## clean (-111)-oriented monoclinic HfO2 surface, Hf atom (bonded to 4 Cl, and to 2 O of the surface) of intact adsorbed HfCl4, at a coverage of 0.76/nm²
PBEsol ΔSCF on r2SCAN+rVV10 geometries results
remark: not checked against measurements; partly dissociated, with a bond stretched by over 18%; less sure for a transition metal in a compound
E_B(Hf 4f7/2) − E_B(Hf 4f7/2 of Hf bonded to 4 Cl in gas-phase HfCl4): -1.98 eV